Compound; Symmetry; Case; lab value; Functional; Result
Ga7PAs5Sb; Cm; -; -; r²SCAN; "a-axis lattice constant 6.986 angstrom; unit-cell edge length b 4.034 angstrom; c 23.18 angstrom"
ordered In1.5Ga0.5O3; R3; zirconium-for-indium substitution (site 3 of 3), 1 out of 12; -; PBEsol; "a-axis lattice constant 5.410 angstrom; c 14.28 angstrom; mean dopant–neighbour distance over the 6 closest atoms 2.126 angstrom; lattice volume change on a per-atom basis 1.031 %"
Al5GaSb6; Cm; -; -; r²SCAN; "a-axis lattice constant 7.563 angstrom; unit-cell edge length b 13.10 angstrom; c 7.563 angstrom; crystallographic density D_x 4.396 g/cm³; mean nearest-neighbour (NN) spacing 2.670 angstrom; conventional-cell β 109.5 degrees"
Ge7Si5; P3m1; antimony-for-silicon substitution (site 4 of 5), 1 out of 15; -; PBE; "a-axis lattice constant 4.000 angstrom; c 19.75 angstrom; mean dopant–neighbour distance over the 4 closest atoms 2.652 angstrom; lattice volume change on a per-atom basis 2.054 %"
Cd2ZnS2Se; P3m1; -; -; PBE; "a-axis lattice constant 4.146 angstrom; c 10.17 angstrom; crystallographic density D_x 4.752 g/cm³; mean nearest-neighbour (NN) spacing 2.482 angstrom; minimum nearest-neighbour distance 2.351 angstrom"
Au3Cu; Pm-3m; zinc-for-copper substitution, 1 out of 8; -; PBEsol; "a-axis lattice constant 3.980 angstrom; mean dopant–neighbour distance over the 12 closest atoms 2.825 angstrom; lattice volume change on a per-atom basis 0.458 %"
ordered HfS1.6Se0.4; P-3m1; -; -; PBE+D3(BJ); "a-axis lattice constant 3.626 angstrom; c 29.06 angstrom"
Si6C5Ge; Pmm2; In substituting for Si (site 1 of 4), 1 in 24; -; r²SCAN; "a-axis lattice constant 3.155 angstrom; unit-cell edge length b 9.818 angstrom; c 4.601 angstrom; mean dopant–neighbour distance over the 4 closest atoms 2.187 angstrom; lattice volume change on a per-atom basis 2.172 %"
Ba3TaTi2O9; P4/mmm; -; -; PBE; "a-axis lattice constant 4.057 angstrom; c 12.25 angstrom"
MoN; -; (11-20) film, slab thickness of about 9 Å; -; PBE; "a-axis lattice constant 2.852 angstrom; unit-cell edge length b 4.977 angstrom; mean nearest-neighbour (NN) spacing 2.123 angstrom; separation of the outermost nuclei along the surface normal 7.052 angstrom"
NbTiN2; P-3m1; -; -; PBEsol; "a-axis lattice constant 2.910 angstrom; c 5.526 angstrom; crystallographic density D_x 6.916 g/cm³; mean nearest-neighbour (NN) spacing 2.153 angstrom; minimum nearest-neighbour distance 2.131 angstrom"
HfTa2C3; Immm; (001) biaxial strain ε = -1.5% (a {110} plane of the underlying cubic structure); -; LDA; "a-axis lattice constant 3.104 angstrom; unit-cell edge length b 4.395 angstrom; c 9.550 angstrom"
MgCd2SeTe2; P3m1; -; -; PBE; "a-axis lattice constant 4.541 angstrom; c 11.13 angstrom"
Zn; Fm-3m; -; Zn (distorted hcp, P63/mmc): density 7.14 g/cm³ (298 K); PBEsol; "a-axis lattice constant 3.839 angstrom; crystallographic density D_x 7.678 g/cm³; mean nearest-neighbour (NN) spacing 2.714 angstrom; average distance d_avg from Zn to the 12 nearest atoms 2.714 angstrom"
Al6O; R-3m; Cl substituting for O, 25% Cl; -; r²SCAN; "a-axis lattice constant 7.336 angstrom; c 19.20 angstrom; mean dopant–neighbour distance over the 3 closest atoms 2.760 angstrom; lattice volume change on a per-atom basis -0.738 %"
InGa3P4; R3m; -; -; PBEsol; "a-axis lattice constant 3.918 angstrom; c 38.56 angstrom"